DFT results

[HSE06 hybrid DFT] AsN6PZn4 in Cm (remark: doubtful: it includes the strain energy of another functional's geometry): mixing energy relative to Zn2PN3 and Zn2AsN3 in the Cmc21 structure = 3.999 meV per atom